Computed values

Compound, Case, Theory, Remark, Result
elementary step AlCl3* → AlCl2* + Cl* on the Al/Sc-terminated Al3Sc(111) surface precovered by 2.5 acac nm⁻², "2.03 nm² cell, acac: acetylacetonate", r²SCAN+rVV10//rev-vdW-DF2, "the same calculation in rev-vdW-DF2 missed its lab check on clean surfaces' barriers; the barrier may be too high, as the path starts above the reactants' lowest state; the clean surface's cell may differ in width", "transition-state energy relative to that on the clean surface, both referenced to the gas phase 0.63 eV"
a Si dangling bond (backed by three C) near the interface of nitrided SiO2 on the polar faces of 4H-SiC, "0.7 Å into the 4H-SiC from interface 1, the Si face, (0001), of 4H-SiC against nitrided SiO2, total charge 0, reaction: Si-H + NH3 → Si-NH2 + H2", HSE06, one path at one site in one model; an end point may not be fully relaxed; not checked against measurements, reverse barrier 0.21 eV
antipolar orthorhombic (Pbca) HfO2 with N on 3.12% of the anion sites and H on 3.12% of the anion sites, "Hf32O60N2H2 supercell, zero stress", LDA, not checked against measurements, calculated VBM–CBM gap (counting any defect levels) 3.60 eV
a-InGaO (In:Ga = 1:2), "O atom (bonded to 3 Ga; to 1 In and 3 Ga without the defect; 2.49 Å from the defect) at an O vacancy (charge +2; the missing O was bonded to 3 Ga; nearest metals Ga at 2.2 Å, Ga at 2.6 Å, Ga at 2.6 Å, Ga at 3.1 Å and Ga at 3.2 Å)", r2SCAN, "not checked against measurements; a learned potential made the glass; includes a lasting rearrangement of the glass; without the cell's charged background, about 0.2 eV higher per unit of positive charge; with the core hole its sign may differ", initial-state O 1s binding energy relative to the average for oxygen in the defect-free film 0.22 eV; change in the atom's initial-state O 1s binding energy on introducing the defect 0.56 eV